Calculated properties

Q: What does PET-OMAD-S (machine-learned potential) give for Ca3MgTe4 in Pm-3m, cubic?
A: The formation energy is -1.42 eV/atom.